Computed values

According to HISS, osmium incorporated on the silicon sublattice in 4H-carborundum (quasi-cubic (k) Si site, total magnetic moment 1 μB for q = +1 and 0 μB for q = 0, metastable configuration for q = 0) (remark: from an extrapolated curve; such barriers missed their lab check, and real ones can be far lower) has a hole capture barrier Eb (classical, CCD, initial charge state q = 0) of 1.07 eV.
According to HSE, tantalum incorporated on the silicon sublattice in beta-trisilicon tetranitride (P6_3/m) (total spin moment of 1 μB in the -2 charge state and 0 μB in the -3 charge state) (remark: one vibration describes it poorly; such barriers missed their lab check, and real ones can be far lower) has a classical e⁻ capture barrier (CCD curve crossing, q_initial = -2) of 0.75 eV and a nonradiative electron capture barrier in the Marcus approximation, charge state -2 before capture of 0.21 eV.
At the DD-r2SCAN level, nitrogen incorporated on the oxygen sublattice in monoclinic gallium sesquioxide (O site with Ga coordination number 3 and average bond distance 1.87 Å, supercell moment 1 μB for charge 0, 0 μB for charge -1, metastable atomic arrangement for charge -1) (remark: the host also self-traps holes; such barriers missed their lab check, and real ones can be far lower) shows a hole capture barrier Eb (classical, CCD, initial charge state q = -1) of 1.84 eV and a non-radiative hole-capture barrier by Marcus theory, starting from charge state -1 of 1.56 eV.
According to DD-r2SCAN, vanadium incorporated on the gallium sublattice in InGaZnO4 (indium gallium zinc oxide) (P2/m) (ordered-cation model, N↑ − N↓ equivalent to 0 μB at q = +2 and 1 μB at q = +1) (remark: such barriers missed their lab check, and real ones can be far lower) has a classical e⁻ capture barrier (CCD curve crossing, q_initial = +2) of 0.17 eV, a nonradiative electron capture barrier in the Marcus approximation, charge state +2 before capture of 0.21 eV, a hole capture barrier Eb (classical, CCD, initial charge state q = +1) of 0.11 eV and a non-radiative hole-capture barrier by Marcus theory, starting from charge state +1 of 0.07 eV.
According to DD-r2SCAN, interstitial tungsten in GaN (gallium mononitride) (spin state with total moment 0 μB for defect charge +4 and 1 μB for defect charge +3, metastable form of the defect at charge +4) (remark: such barriers missed their lab check, and real ones can be far lower) has a classical e⁻ capture barrier (CCD curve crossing, q_initial = +4) of 2.40 eV, a nonradiative electron capture barrier in the Marcus approximation, charge state +4 before capture of 1.41 eV, a hole capture barrier Eb (classical, CCD, initial charge state q = +3) of 0.08 eV and a non-radiative hole-capture barrier by Marcus theory, starting from charge state +3 of 0.05 eV.
According to HISS, interstitial C in monoclinic HfO2 (P21/c) (net spin 0 μB at charge 0 and 1 μB at charge -1, in a metastable form at charge -1) (remark: a lower electronic state was found; one charge is never the lowest (negative U); such barriers missed their lab check, and real ones can be far lower) has a classical e⁻ capture barrier (CCD curve crossing, q_initial = 0) of 0.01 eV and a nonradiative electron capture barrier in the Marcus approximation, charge state 0 before capture of 0.02 eV.
According to r²SCAN, Pt on Si's site in diamond cubic Si (Fd-3m) (net spin 1 μB at charge +1 and 0 μB at charge 0) (remark: the spin is unsure; the carrier changes its orbital on the way; from an extrapolated curve; such barriers missed their lab check, and real ones can be far lower) has a hole capture barrier Eb (classical, CCD, initial charge state q = 0) of 0.04 eV.
At the r²SCAN level, a silicon vacancy defect in low quartz (silicon(IV) oxide) (spin state with total moment 0 μB for defect charge 0 and 1 μB for defect charge -1, metastable form of the defect at charge -1) (remark: a lower electronic state was found; one charge is never the lowest (negative U); one vibration describes it poorly; from an extrapolated curve; such barriers missed their lab check, and real ones can be far lower) shows a classical e⁻ capture barrier (CCD curve crossing, q_initial = 0) of 0.04 eV, a nonradiative electron capture barrier in the Marcus approximation, charge state 0 before capture of 0.00 eV and a non-radiative hole-capture barrier by Marcus theory, starting from charge state -1 of 0.00 eV.
At the HSE level, interstitial Rh in alpha-Al2O3 (R-3c) (net spin 0 μB at charge +3 and 1 μB at charge +2, in a metastable form at charge +3) (remark: from an extrapolated curve; such barriers missed their lab check, and real ones can be far lower) shows a classical e⁻ capture barrier (CCD curve crossing, q_initial = +3) of 1.87 eV.
At the DD-r2SCAN level, ruthenium incorporated on the zirconium sublattice in monoclinic zirconium(IV) oxide (P2_1/c) (spin state with total moment 1 μB for defect charge -3 and 0 μB for defect charge -4, metastable form of the defect at charge -4) (remark: one charge is never the lowest (negative U); it has rearranged away from the named sites; such barriers missed their lab check, and real ones can be far lower) shows a classical e⁻ capture barrier (CCD curve crossing, q_initial = -3) of 0.08 eV and a nonradiative electron capture barrier in the Marcus approximation, charge state -3 before capture of 0.06 eV.
At the r²SCAN level, an oxygen vacancy defect in A-type lanthanum sesquioxide (O site with La coordination number 6 and average bond distance 2.73 Å, supercell moment 0 μB for charge +2, 1 μB for charge +1, metastable atomic arrangement for charge +2) (remark: the host also self-traps holes; such barriers missed their lab check, and real ones can be far lower) shows a hole capture barrier Eb (classical, CCD, initial charge state q = +1) of 1.07 eV and a non-radiative hole-capture barrier by Marcus theory, starting from charge state +1 of 0.66 eV.
According to HSE, platinum on a lattice site in Ge (germanium) (total spin moment of 1 μB in the -1 charge state and 0 μB in the -2 charge state) (remark: the spin is unsure; the carrier changes its orbital on the way; from an extrapolated curve; such barriers missed their lab check, and real ones can be far lower) has a hole capture barrier Eb (classical, CCD, initial charge state q = -2) of 0.51 eV.